With DFT-PBEsol, we obtain for MgHg<sub>3</sub>Te<sub>4</sub> [I-42m] (remark: without LO-TO splitting) a highest zone-center phonon frequency of 243 cm⁻¹.
With WC, we obtain for NiAuIn [Imma] (+3% uniaxial strain along [010]) a density of states within about 0.2 eV of the Fermi level of 0.430 states/eV per atom.